Formula, Space group, Case, Method, Remark, Result
CuAu2AsTe4, I-42m, -, DFT (PBEsol), -, incompressibility 61 GPa
Pb3ZnSeTe3, Cm, keeping the Cd3ZnSeTe3 lattice, hybrid DFT (HSE06), -, calculated E_gap 0.65 eV
GaAl5P3As3, Pmm2, on the lattice of GaAl5P3Sb3, hybrid DFT (HSE06), -, calculated E_gap 1.95 eV
HfCo5 intermetallic, Cmmm, -, DFT (PBEsol), -, polycrystalline longitudinal elastic wave velocity vl 5.510 km/s; S-wave velocity of the polycrystalline material 2.937 km/s; Debye temperature from elastic wave velocities 429.8 K
ScBrCl2, P1, -, PET-OMAD-S+D3(BJ) (machine-learned potential), -, cell volume per atom 25.4 Å³/atom
ordered Mg0.5Zn0.5Hf0.5Ti0.5N2, P2/m, (001) plane strained biaxially by +2.4%, DFT (PBEsol), doubtful, mean high-frequency relative permittivity 11.07; directionally averaged long-wavelength refractive index 3.327
Al2B2PAs3, Cm, -, TASK, -, calculated E_gap 1.07 eV
Mg3CoMn6O16 (magnesium cobalt manganese oxide), P3m1, -, hybrid DFT (HSE06), not the ground state, maximum local spin moment 2.743 μB
C15 TiCr2, -, "[001], [110] shear strain component = +2.25%", hybrid DFT (HSE06), -, N(E) within ~0.2 eV of EF 0.333 states/eV per atom; E_strain 1.951 meV/atom; shearing stress 2.190 GPa
Au2SnSb, R-3m, -, optB88-vdW, -, formation enthalpy -0.01 eV atom⁻¹
AgAl3P2Te2, P-4m2, -, MGGAC, -, electron effective mass 0.43 m₀
TaIrRhIn intermetallic, I-4m2, -, DFT (r2SCAN), -, "N(E) within ~0.2 eV of EF 0.350 states/eV per atom; average Fermi velocity 2.813 10⁵ m/s; Drude ħω_p (rms average over x, y and z) 2.213 eV; ωp ∥ c 3.303 eV; directionally averaged resistivity–mean free path product 42.77 10⁻¹⁶ Ω m²; ρλ perpendicular to the c-axis 83.34 10⁻¹⁶ Ω m²"